Calculated properties

According to HSE, a Mg₂Si(001) slab in Pnma (16.0-Å-thick slab) (remark: doubtful) has a work function Φ of 3.68 eV. According to r2SCAN+D3(BJ), Sr_Hf in CdI2-type HfTe₂ (1 of 9 replaced) has a lattice parameter a of 4.038 angstrom, a unit-cell edge length c of 6.694 angstrom, a mean dopant-site bond length (CN = 6) of 3.150 angstrom and a relative change in volume per atom of 2.177 %. According to HSE, a Cd₂SPo(110) slab in I4̄2d (4.4-Å-thick slab) has a calculated smallest direct gap of 2.645 eV. At the N12 level, a Ba₂GeO₂S₂(010) slab in P2₁/m (9.2-Å-thick slab) shows an electron affinity χ of 2.25 eV. At the HSE level, Ba3As2Bi in P-62m shows a V/N of 39.2 Å³/atom. At the HSE level, the (001) surface of Mg3SSe2 in Immm (11.4 Å film) shows a calculated smallest direct gap of 2.183 eV. According to optB88-vdW, LiF in Fm-3m has a calculated band-gap energy of 9.09 eV. Measurements on it find a band gap of 14.0 eV (rock-salt, approximate). According to MS0, Au substituting for Pd (site 4 of 4) in LaPd8In2 in P-1 (1 in 24) (remark: doubtful: it includes the strain energy of another functional's geometry) has a substitutional energy of 0.02 eV. According to GGA-PBEsol, AgPd₅Cd₂ in I4/mmm has a formation energy of -0.23 eV atom⁻¹. According to DFT-LDA, Al₂WO₆ in P3̄1m has a calculated smallest direct gap of 2.709 eV. At the DFT-LDA level, neutral V_Sn in Cs₂SnSb₂ in C2/c (supercell size: 30 atoms, reference: pure elements) (remark: doubtful: it includes the strain energy of another functional's geometry) shows a defect formation energy of 2.30 eV. According to GGA-PBEsol, a SrPt₂CuGa(100) slab in I4̄m2 (4.2-Å-thick slab) has a work function Φ of 3.93 eV. According to r²SCAN, a pyrite-type PbO₂(001) slab in Pa3̄ (10.8-Å-thick slab) has a ⟨dNN⟩ of 2.115 angstrom, a distance between the top and bottom atomic planes of the slab of 9.986 angstrom and a minimum atomic pair distance r_min of 2.040 angstrom. At the GGA-PBEsol level, Hf7TiRu2 in P1 shows a V/N of 18.9 Å³/atom. At the HSE level, Ta substituting for Al (6-fold site) in Cu2Al3 in P-3m1 (1 in 27) shows a DOS near EF (about ±0.4 eV) of 0.262 states/eV per atom. At the GGA-PBEsol level, TbAu₂Si₂ in I4/mmm shows a V/N of 18.1 Å³/atom.